Compound	Symmetry	Method	Bulk modulus [GPa]
Co3IrAl2Ga2	Pmmm, no. 47	PET-OMat-S (machine-learned potential)	183
MgYAuAg	F-43m, no. 216	SevenNet-0 (machine-learned potential)	72